{"compound": "Zr₃TiS₈", "space_group": "R3̄m", "system": "at a pressure of 2 GPa", "method": "r²SCAN+D3(BJ)", "lattice parameter a [Å]": 7.170, "unit-cell parameter c [Å]": 17.21, "crystallographic density Dx [g/cm3]": 3.759, "average nearest-neighbour interatomic distance [Å]": 2.480, "minimum first-shell coordination distance d_min of Zr [Å]": 2.533, "longest Zr bond length in the first coordination shell [Å]": 2.546}
{"compound": "Ba₃Lu₄O₉", "space_group": "R3", "method": "MACE-MPA-0 (machine-learned potential)", "enthalpy of formation [eV atom⁻¹]": -3.4}
{"compound": "BiGaF₆", "space_group": "R3̄", "system": "biaxial ε∥ = -1%, (112̄0) plane", "method": "PET-OMAD-S (machine-learned potential)", "remark": "without LO-TO splitting", "highest optical phonon frequency at Γ [cm^-1]": 573}
{"compound": "Li₃Sc₃Ag₃Al₂Ga", "space_group": "Imm2", "system": "biaxial ε∥ = -0.5%, (001) plane", "method": "r²SCAN+D3(BJ)-ATM", "cell volume per atom [A^3/atom]": 16}
{"compound": "Sr₃Al₂O₆", "space_group": "I4/mmm", "system": "biaxial ε∥ = -0.8%, (001) plane", "method": "DFT-PBEsol", "energy difference ΔE with respect to the unstrained lattice [meV atom⁻¹]": 1.803, "average of the two in-plane principal stresses (tension taken as positive) [GPa]": -2.619}
{"compound": "Sc3AlIr4", "space_group": "Im-3m", "method": "DFT-PBEsol", "electronic density of states near the Fermi level (within about 0.4 eV) [states/eV per atom]": 0.228, "arithmetic mean of the Voigt and Reuss shear moduli [GPa]": 90.82, "VRH Young's modulus [GPa]": 236.4, "highest Gamma-point phonon wavenumber of the calculated cell [cm^-1]": 321.6, "alloy formation enthalpy from the Pm3̄m parent compounds ScIr and AlIr [meV atom⁻¹]": 3.468, "Hill-averaged Poisson ratio": 0.301}
{"compound": "Mg₃Ni₂Pd₄Sb₃", "space_group": "Imm2", "method": "DFT-PBEsol", "longitudinal wave speed cL in a polycrystal [km/s]": 4.364, "polycrystalline transverse sound velocity [km/s]": 1.885, "θD^el [K]": 251.5}
{"compound": "BaPdCuGa", "space_group": "R3m", "method": "PET-OMAD-S (machine-learned potential)", "cell volume per atom [A^3/atom]": 23}
{"compound": "V2Ag2C", "space_group": "R-3m", "method": "DFT-PBEsol", "bulk modulus [GPa]": 153}
{"compound": "MgCd3O4", "space_group": "P-43m", "system": "-1.5% uniaxial strain along [110]", "method": "DFT (r2SCAN)", "min. optical phonon freq. at Γ (imag. as negative) [cm^-1]": 77.66}
{"compound": "Pd₂AuZn₃", "space_group": "P4/mmm", "system": "biaxial ε∥ = +1.5%, (001) plane", "method": "DFT (r2SCAN)", "lattice parameter a [Å]": 2.995, "unit-cell parameter c [Å]": 9.744, "crystallographic density Dx [g/cm3]": 11.52, "average nearest-neighbour interatomic distance [Å]": 2.651, "minimum first-shell coordination distance d_min of Au [Å]": 2.740, "longest Au bond length in the first coordination shell [Å]": 2.995}
{"compound": "Rb₂InBiBr₅Cl", "space_group": "P1", "method": "DFT-PBEsol", "remark": "doubtful", "static εr": 16}
{"compound": "TiGaSi", "space_group": "Cmcm", "system": "at a pressure of 9 GPa", "method": "DFT (r2SCAN)", "lattice parameter a [Å]": 3.586, "b [Å]": 13.19, "unit-cell parameter c [Å]": 3.557, "crystallographic density Dx [g/cm3]": 5.750, "average nearest-neighbour interatomic distance [Å]": 2.508, "minimum first-shell coordination distance d_min of Ga [Å]": 2.526}
{"compound": "Ti₄FeCd", "space_group": "P4/mmm", "method": "DFT (r2SCAN)", "calculated energy band gap [eV]": 0.0}
{"compound": "SrCdO₂", "space_group": "P3₁21", "method": "hybrid DFT (HSE06)", "calculated energy band gap [eV]": 2.8}
{"compound": "Cu₂CdGeS₂Te₂", "space_group": "C2", "method": "DFT-PBEsol", "enthalpy of formation [eV atom⁻¹]": -0.3}